{"compound": "Ca3Pd4Ga2", "space_group": "C2/m", "method": "r²SCAN", "enthalpy of formation [eV/atom]": -0.77}
{"compound": "ZrAgAu6", "space_group": "C2/m", "method": "r²SCAN", "resistivity–mean free path product along the worst axis [×10⁻¹⁶ Ω m²]": 18.8}
{"compound": "PdCrSbO6", "space_group": "P42nm", "method": "r2SCAN+U shifted to the HSE06 gap", "calculated onset–gap separation (E_onset − E_gap) [eV]": 0.41, "optical absorption edge at 10 μm⁻¹ (direct transitions only) [eV]": 2.91, "direct absorption coefficient at 589 nm [per μm]": 0.00, "ideal PCE at 0.5 μm absorber thickness (direct transitions only) [%]": 12.1}
{"compound": "YAgAl2", "space_group": "Cmcm", "method": "r²SCAN", "abs(CQ) for Al [MHz]": 3.33, "max. NQR freq. (Al) [MHz]": 0.952}
{"compound": "C16H12ClNOS", "space_group": "P-1", "method": "r2SCAN+rVV10 shifted to the HSE06 gap", "optical absorption edge at 1 μm⁻¹ (direct transitions only) [eV]": 3.89, "calculated onset–gap separation (E_onset − E_gap) [eV]": 0.09, "optical absorption edge at 10 μm⁻¹ (direct transitions only) [eV]": 4.15, "direct absorption coefficient at 589 nm [per μm]": 0.00, "ideal PCE at 0.5 μm absorber thickness (direct transitions only) [%]": 0.1}
{"compound": "Ba2Pd4AuSb3", "space_group": "P-4m2", "method": "r²SCAN", "Ba-site Vzz [×10²¹ V/m²]": 1.18, "EFG asymmetry parameter η at the Ba site": 0.27, "abs(CQ) for Ba [MHz]": 6.72, "max. NQR freq. (Ba) [MHz]": 3.40}
{"compound": "Hf2Mn3Al", "space_group": "P63/mmc", "method": "r²SCAN", "partial DOS of Hf 5d states at EF per eV and Hf atom": 0.81, "partial DOS of Mn 3d states at EF per eV and Mn atom": 0.50, "partial DOS of Al 3p states at EF per eV and Al atom": 0.21}
{"compound": "LaPdAuSn", "space_group": "P-3m1", "system": "Mössbauer hyperfine parameters of 119Sn", "method": "r²SCAN", "average isomer shift relative to CaSnO3 or SnO2 [mm/s]": 1.81}